the gas-phase dissociation InH2(OMe)⁺ → InH2⁺ + OCH3 by ωB97M-V//ωB97X-D3(BJ) (remark: not checked against measurements) -> dissociation energy at 0 K 1.22 eV
reaction Al(C2H5)* + H* → Al* + C2H6* on Al-terminated γ-TiAl(110) by optB88-vdW//rev-vdW-DF2 (remark: this method puts whole depositions too far uphill) -> reaction energy (each species adsorbed separately) 0.87 eV